Simulation summary

Crystal & Case & Theory & Remark & Oxygen-17 quadrupolar coupling C_Q [MHz] & Quadrupole asymmetry parameter η \\
\hline
In-Ga-Zn oxide (amorphous, 2:3:1 metal atomic ratio) & O atom (bonded to 2 Ga and 1 Zn; 3.33 Å from the defect) at an O vacancy (charge 0; the missing O was bonded to 2 Ga and 1 Zn; nearest metals Ga at 1.5 Å, Zn at 1.8 Å, In at 2.5 Å, Ga at 3.0 Å and Zn at 3.2 Å) & r2SCAN & such values missed their lab check; a learned potential made the glass & 5.68 & 0.30 \\